Calculated properties

Calculations on an α-In2Se3-type monolayer of Ga2SSe2 (S-Ga-Se-Ga-Se from the bottom) (the polar form is the one with its fourfold metal below, in the reversed form with its fourfold metal above, on the polar form's lattice) with r2SCAN+rVV10 (remark: not checked against measurements) yield a Ga–S bond length for Ga in 6-fold coordination of 2.41 Å, a Ga–Se bond length for Ga in 6-fold coordination of 2.69 Å, a shortest Ga–Se bond length for 4-coordinate Ga of 2.32 Å and a maximum Ga–Se bond length for Ga with coordination number 4 of 2.44 Å.